PBE predicts that a sheet of SnCdSe2 (+3% uniaxial strain along a shortest lattice vector, other dimensions held) has a theoretical band gap of 1.15 eV.
PET-OMAD-S (machine-learned potential) gives InGaN₂ [Pna2₁, No. 33] a volume of 13.3 Å³ per atom.
MACE-MPA-0 (machine-learned potential) predicts that EuSrTi₂O₆ [I4̄2m, No. 121] (+2% (100) biaxial strain, out-of-plane dimension fixed) has an energy relative to the unstrained cell of 12.21 meV/atom and a mean in-plane stress, positive in tension of 7.649 GPa.
PBEsol predicts that 1T-palladium diselenide (under 3 GPa) (remark: doubtful) has a mean Fermi velocity of 5.542 10⁵ m/s.
PBEsol+D3(BJ) predicts that WMoSe₄ [P6̄m2, No. 187] has a volume of 18.6 Å³ per atom.
PBE gives GeScSbS₄ [I4̄m2, No. 119] a volume of 22.3 Å³ per atom.
PBEsol predicts that NaBiHfTiO₆ [F4̄3m, No. 216] has a formation energy of -2.45 eV per atom.
HSE06 predicts that ScB₅N₆ [R32, No. 155] (under 1.5 GPa) has a theoretical band gap of 3.67 eV.